Simulation summary

layered hexagonal (held flat) GaN with In on 16.7% of the cation sites, clamped to the wurtzite phase's (0001) plane at +3% biaxial strain, one quasi-random Ga40In8N48 cell / r²SCAN (remark: not checked against measurements) / unit-cell parameter a: 3.341 Å / c: 4.899 Å
α-gallia, tungsten substitutional on gallium (W(Ga)), charge state +3, free-carrier scattering neglected, defect concentration 1 × 10²⁰ cm⁻³, directionally averaged / r²SCAN + T-matrix and Boltzmann transport (remark: this method missed its lab check on dopants that give free carriers) / LTC at 300 K with the defect modelled solely by its mass difference ΔM: 14.0 W/mK
interstitial H near the interface of amorphous Y2O3 on amorphous SiO2, 3.8 Å into the amorphous Y2O3 from interface 1, bonded to 1 O at charge +2, bonded to 3 Y at charge -1 / HSE06 (remark: one site in one model; a metastable level; includes a wider rearrangement of the stack; the H stays a proton, with its electrons on the stack's own atoms; not converged with the cell's size; this method missed its lab check; includes rebonding) / Franck–Condon (vertical) transition level from charge 0 to +1, above E_v of a-Y₂O₃: 2.75 eV / E_relax after vertical transition (0 → +1): 1.31 eV / ΔQ between the relaxed geometries of charge states +1 and 0: 13.3 amu^½ Å
W/o-Hf₀.₅Zr₀.₅O₂/W stack in short circuit ((001)-oriented Pca2_1 film, (110)-oriented metal), 8 cation planes thick, ordered alloy, bcc W strained to fit the film, abrupt single-domain model, polarization counted from cubic fluorite, with Ta in place of the metal of the electrode's first plane at its top interface, polarized away from the top interface, planes counted from the interface that the polarization points away from / r²SCAN+rVV10 (remark: not checked against measurements) / average Bader charge of the cations in cation plane 7: 2.66 e / average Bader charge of the cations in cation plane 8: 2.28 e
α-cristobalite SiO₂(101) surface with 4.9 NH₂ groups per nm², etch step (*O)3Si(OH) + H2O(g) → (*O)2Si(OH)2 + *OH (H2O breaking the Si-O back bond), 1.63 nm² slab model / rev-vdW-DF2//r²SCAN+rVV10 (remark: not checked against measurements; the surface is metastable, as it has a lower form) / reactant adsorption energy (negative if bound): -0.51 eV / product energy relative to the separated reactants: -0.05 eV
sapphire (aluminium oxide), complex of a zirconium substitutional on aluminum and a zirconium substitutional on aluminum (Zr(Al)–Zr(Al)), charge -1, spin 1/2, about Ci symmetry, nucleus: O with 2 Al at 1.74 to 1.83 Å and 2 Zr at 2.09 to 2.12 Å, 2.09 Å from the atom with the most spin, mean of 2 alike / r²SCAN on HSE06 geometries (remark: in a test radical the isotropic part was over 25% off the all-electron value) / isotropic hyperfine parameter a for ¹⁷O: -1.93 MHz / anisotropic part b of the ¹⁷O hyperfine interaction (A∥ = a_iso + 2b): -3.77 MHz
GaN in F-43m, in shear on (111) along [1-10], other stresses relaxed / PBEsol / τ_true at shear strain γ = 21%: 12.7 GPa / τ_true at shear strain γ = 24.5%: 14.0 GPa / τ_true at shear strain γ = 28%: 15.1 GPa / τ_true at shear strain γ = 31.5%: 16.0 GPa / τ_true at shear strain γ = 35%: 16.6 GPa / τ_true at shear strain γ = 38.5%: 16.4 GPa
AlN (aluminium nitride), complex of a zirconium substitutional on aluminum and interstitial hydrogen (Zr(Al)–Hᵢ), charge -1, spin 1/2, about Cs symmetry, nucleus: Al with 4 N at 1.81 to 1.90 Å, 3.23 Å from the atom with the most spin, mean of 2 alike / PBEsol on HSE06 geometries / site spin magnetisation (Voronoi-cell integration): 0.014 electrons
Si₂N₂O (amorphous, surface groups per nm²: 1.7 NH₂, 3.4 OH, 3.4 NH), etch step (*N)(*O)2Si(NH2) + HF(g) → (*N)(*O)SiF(NH2) + *OH (HF breaking the Si-O back bond), at the Si atom initially bonded to two O (1.63, 1.64 Å) and two N (1.71, 1.72 Å), 1.63 Å bond cleaved, 1.18 nm² surface cell / transition-state theory on RPBE//r²SCAN+rVV10 (remark: r2SCAN+rVV10 missed its lab check on barriers; its edge-sharing tetrahedra may be unusually reactive; one patch of a glass that a learned potential made; one site of one small amorphous model; the surface is metastable, as it has a lower form) / log10 of the rate of passage through the TS in s⁻¹ per free site from the gas-phase reactant at 1 Torr and 250 °C: -4.0 / log10 of the rate of passage through the TS in s⁻¹ per free site from the gas-phase reactant at 1 Torr and 600 °C: -1.4 / log₁₀[k(25 °C)/s⁻¹] for reaction from the adsorbed complex: -7.7 / log₁₀[k(250 °C)/s⁻¹] for reaction from the adsorbed complex: 1.3 / log₁₀[k(600 °C)/s⁻¹] for reaction from the adsorbed complex: 6.1
single tungsten adatom on Cu(111) whose surface layer is a quarter Pb / r²SCAN+rVV10 (remark: this method missed its lab check on metal adatoms; the adatom is metastable, as it's lower once it enters or rearranges the surface; functionals disagree on its spin; the added element's arrangement is assumed) / adatom adsorption energy, E_ads = E(slab+atom) − E(slab) − E(atom): -3.777 eV
InGaZnO₄ (amorphous, quench rate = 270 K/ps), O atom (neighbours In at 2.03 Å (which has 5 O), In at 2.04 Å (5 O), In at 2.36 Å (6 O); 3.99 Å from the defect) at an O vacancy (charge 0; the missing O was bonded to 1 In, 1 Ga and 2 Zn; nearest metals In at 1.6 Å, Zn at 1.8 Å, Ga at 2.3 Å, Zn at 2.8 Å and Ga at 3.4 Å), 1 eV broadening, energies calibrated against the measured ZnO peak / r²SCAN with a full core hole (remark: such values missed their lab check; a learned potential made the glass) / oxygen K-edge XAS onset (0.25 Mb cross-section threshold): 530.89 eV / spectral centroid E_c of the oxygen K-edge absorption in the range 528 to 548 eV: 538.39 eV / O K-edge XAS peak position (1st of 3 peaks): 532.5 eV / O K-edge photoabsorption peak location (no. 2 of 3): 537.6 eV / O K-edge XAS peak energy E_peak (3rd of 3): 544.0 eV
Cd-S cleavage TS with OH⁻ in water, Cd(OH)(H₂O)₂-SH cluster model of CdS, 3 further explicit waters, etchant at 1 mol/L, hydrolysis; at this point: Cd-O forms and Cd-S breaks / B3LYP-D4/C-PCM / length of the Cd–S bond to the leaving group: 3.446 Å / magnitude of the unstable-mode frequency: 74 1/cm / Cd···O distance for the bond being formed: 2.380 Å / angle between the forming bond and the leaving-group bond: 62 °
beta-trisilicon tetranitride, mercury substitutional on silicon (Hg(Si)), charge -1, spin 1/2, about Cs symmetry, nucleus: N with 2 Si at 1.68 to 1.69 Å and 1 Hg at 2.16 Å, with the most spin / PBEsol on HSE06 geometries / isotropic part of the nitrogen-14 hyperfine tensor: 20.1 MHz / nitrogen-14 anisotropic hyperfine parameter (A∥ − a)/2: 17.6 MHz / ¹⁴N NQCC: 3.73 MHz / site spin magnetisation (Voronoi-cell integration): 0.346 electrons
hydroxylated (0001) surface of hexagonal La₂O₃ with 10.0 OH groups per nm², reaction O-AlEt2* + H2O → O-AlEt(OH)* + C2H6 (co-reactant's ligand exchange; following O-H* + AlEt3 → O-AlEt2* + C2H6; the grafted Al is bonded to one O and one OH of the surface), lateral cell area of 1.20 nm² / rev-vdW-DF2//r²SCAN+rVV10 (remark: r2SCAN+rVV10 missed its lab check on barriers; a higher saddle may lie on the way; the barrier may be largely the molecule's release from another site; the saddle covers only a later part of the step; the saddle covers only part of the step) / energy barrier of the reverse surface reaction, from adsorbed products: 2.06 eV
a Si dangling bond (backed by three O) near the interface of SiO2 on the polar faces of 4H-SiC, 4.6 Å into the amorphous SiO2 from interface 1, the Si face, (0001), of 4H-SiC against SiO2, total charge 0, reaction: Si• + H2S → Si-SH + H / HSE06 (remark: one path at one site in one model; an end point may not be fully relaxed; the path dips below its start; not checked against measurements) / energy of the reaction-path starting point relative to the neutral dangling bond and H₂S at infinite separation: 0.29 eV
P21/c-phase HfO₂ doped with strontium (3.12% of cations), with oxygen vacancies on 1.56% of oxygen sites for charge compensation and on another 3.12% without compensation, σ = 0, single SQS configuration, Hf₃₁SrO₆₁ / r²SCAN (remark: not checked against measurements) / pseudocubic lattice parameter, shortest axis: 5.114 Å / pseudocubic lattice parameter b_pc, with a_pc ≤ b_pc ≤ c_pc: 5.191 Å / maximum pseudocubic lattice parameter: 5.287 Å
amorphous indium-zinc oxide (2:1 In:Zn), O atom (bonded to 4 In and 1 Zn; 2.26 Å from the defect) at an O vacancy (charge +2; the missing O was bonded to 3 In; nearest metals In at 1.9 Å, In at 2.2 Å, In at 2.5 Å, In at 3.0 Å and In at 3.2 Å) / r²SCAN (remark: such values missed their lab check; a learned potential made the glass) / ¹⁷O quadrupolar coupling constant C_Q: 1.79 MHz / quadrupole asymmetry parameter η: 0.75
breakdown of Al(CH₃)₂ already adsorbed on cobalt (0001) into Al(CH₃)* and CH₃* / RPBE//rev-vdW-DF2 / activation energy (E_a) relative to the adsorbed reactant state: 0.11 eV
clean amorphous HfO₂, C atom (in C2H5O; bonded to 2 H, O and C) of reacted EtOH (split into C2H5O (on Hf) and H (on O)), surface coverage 0.84 nm⁻² / PBEsol ΔSCF on r²SCAN+rVV10 geometries (remark: not checked against measurements; one small patch, and a learned potential made the glass; other products may be lower) / C 1s binding energy shift relative to gas-phase C2H5OH (C bonded to 2 H, O and C): -0.74 eV
O_i near the a-HfO₂/a-InGaZnO₄ interface, 6.9 Å into the amorphous InGaZnO4 from interface 2, bonded to 1 In + 1 O + 1 Zn at charge 0, bonded to 1 Ga + 3 Zn at charge -2, Fermi level at the VBM of amorphous InGaZnO4, against O2 molecules / HISS (remark: one site in one model; not checked against measurements) / defect formation energy in charge state 0: 0.90 eV
O vacancy close to the In₀.₅Ga₀.₅As(110)/Al₂O₃ interface, 2.5 Å into the amorphous Al2O3 from interface 2, the lower (110) face of In0.5Ga0.5As against Al2O3, at a site bonded to 3 Al / HSE06 (remark: one site in one model; shallow levels aren't counted; includes a wider rearrangement of the stack; a lower structure may be missing) / lowest-energy charge state with the Fermi level at the In₀.₅Ga₀.₅As valence band edge: 2 e / thermodynamically stable charge state at E_F = E_CBM in In₀.₅Ga₀.₅As: 0.00 e
hydroxylated rutile SnO₂(110) at terminal and bridging OH coverages of 4.7 and 4.7 per nm², reaction O-InEt2* + H2O → O-InEt(OH)* + C2H6 (co-reactant's ligand exchange; following O-H* + InEt3 → O-InEt2* + C2H6; the grafted In is bonded to one O and one OH of the surface), lateral cell area of 1.29 nm² / transition-state theory on RPBE//r²SCAN+rVV10 (remark: r2SCAN+rVV10 missed its lab check on barriers; a higher saddle may lie on the way; sensitive to the slab's thickness) / lg(k/s⁻¹), adsorbed state → TS, at 300 °C: 4.3 / lg(k/s⁻¹), adsorbed state → TS, at 400 °C: 5.6
amorphous gallium-zinc oxide (5:1 Ga:Zn), O atom (bonded to 3 Ga at 1.81 to 1.94 Å), non-defective cell, melt-quench realization 5 / r²SCAN (remark: such values missed their lab check; a learned potential made the glass) / ¹⁷O quadrupolar coupling constant C_Q: 5.01 MHz / quadrupole asymmetry parameter η: 0.29
SiH₂I on NiSi(111) (Ni/Si termination) precovered by N,N′-dimethylacetamidinate at 1.9 per nm², 1.54 nm² cell, Me-amd: N,N'-dimethylacetamidinate / rev-vdW-DF2 (remark: this method missed its lab check on clean surfaces; the layer rearranges into a higher form than its reference, and a lower one may exist; the search may have missed a lower arrangement of the layer) / ΔE_f (vs. SiH₄(g), HI(g), H₂(g)): -1.86 eV
stibnite Sb2S3 in Pnma, interstitial H / r²SCAN+rVV10 / Bader charge of the H atom in charge state +1: 0.05 e / Bader charge of the H atom in charge state -1: -0.35 e
grain-boundary diffusion of C along the (11-23)[1-100] symmetric tilt boundary of hcp Ru / r²SCAN (remark: this method missed its lab check) / [1-100] diffusion activation energy, migration plus any defect formation: 0.41 eV / [11-2-2] diffusion activation energy, migration plus any defect formation: 1.01 eV / minimum activation energy over directions, referenced to bulk diffusion: -1.04 eV / activation enthalpy of s·δ·D_gb relative to volume diffusion, lowest-energy direction: -2.25 eV
adlayer of vtms on Al/Cu-terminated η2-CuAl(001) (axes b < c < a), 1.48 nm² cell, vtms: vinyltrimethylsilane, SiC5H12 / rev-vdW-DF2 / Φ(θ = 0.7 nm⁻²): 4.24 eV / mean Bader partial charge summed over each adsorbate, at 0.7 adsorbates per square nanometer: -1.35 e / Φ(θ = 1.4 nm⁻²): 4.34 eV / mean Bader partial charge summed over each adsorbate, at 1.4 adsorbates per square nanometer: -1.33 e / Φ(θ = 2.0 nm⁻²): 4.37 eV / mean Bader partial charge summed over each adsorbate, at 2.0 adsorbates per square nanometer: -1.32 e
Nb_6 cluster on a 1T-PtSe₂ monolayer, most stable 3D or vertical isomer / r²SCAN+rVV10 / shortest Nb-Nb bond length in the cluster: 2.51 Å / shortest adsorbate–Se(surface) distance: 2.50 Å / cluster charge by Bader (QTAIM) partitioning: 3.01 e / net spin magnetisation of the cluster by Hirshfeld partitioning: 0.7 Bohr magnetons / cluster adhesion energy referenced to the unrelaxed gas-phase cluster in its supported shape (positive means bound): 9.62 eV
one He atom on free-standing graphene with a 16-atom hole (four rings, fused as in pyrene) whose 10 rim atoms are replaced by O, at the physisorption minimum / r²SCAN+rVV10 / d_⊥ from the sheet midplane: 0.24 Å / lateral separation from the defect centre: 0.58 Å / QTAIM charge of He: 0.00 e / minimum He(guest)–O(sheet) distance: 3.72 Å / maximum atomic displacement in the sheet: 0.00 Å / magnetic moment from the integrated net spin density: 0.00 Bohr magnetons
Si(001)-(2×1) slab with the remaining surface sites passivated by hydrogen, band of the antisymmetric Ge-H stretch of GeH3 bonded to Si (2 modes per cell) at the reacting site after the step Ge2H6(g) → GeH3* + GeH3* (at the two atoms of one dimer (bare Si and bare Sn)), A_cell = 2.4 nm² / PBEsol (remark: the product may have lower forms) / average length of the stretching bonds: 1.537 Å
HI* dissociation to H* and I* on the Si/Ti-terminated Ti₅Si₃(0001) surface / RPBE//rev-vdW-DF2 (remark: the program warned about an electronic state; the saddle is mainly another motion than the bond's breaking) / activation energy (E_a) relative to the adsorbed reactant state: 0.05 eV / apparent activation energy relative to the gas-phase reactant: -0.19 eV
MoOCl₄* → MoCl₄* + O* on Mo(321) precovered with 7.2 CO/nm², lateral cell area: 1.11 nm² / harmonic transition-state theory on rev-vdW-DF2 (remark: this method missed its lab check on clean surfaces' barriers; the layer rearranges into a higher form than its reference, and a lower one may exist; it may split as it lands; the saddle has no imaginary mode on a rigid slab; may be too fast, as any rise to the separated fragments isn't counted; further bonds break past the saddle) / log10 k_fwd (s⁻¹) at 200 °C: 10.9 / log10 k_fwd (s⁻¹) at 300 °C: 11.2 / log10 k_fwd (s⁻¹) at 400 °C: 11.4